Simulation summary

Ta-Ti-Ir-Rh compound Ta2Ti2Ir3Rh (space group Fmmm), on the lattice of Ta2Mn2Ir3Rh
functional: MACE-MPA-0 (machine-learned potential)
softest optical mode frequency at q = 0 (negative if unstable): 47.59 1/cm